Computed values

1. rhombohedral Sb [R-3m], +2% biaxial strain in the (0001) plane, other dimensions held: r2SCAN intraband plasma frequency ω_p (isotropic average) 2.343 eV, free-carrier plasma energy in the ab plane 2.667 eV, ω_p ∥ c 1.497 eV, ρ_0λ averaged over transport directions 85.20 10⁻¹⁶ Ω m², ρ_0λ within the basal plane 67.81 10⁻¹⁶ Ω m², ρ × λ parallel to the c axis 174.9 10⁻¹⁶ Ω m²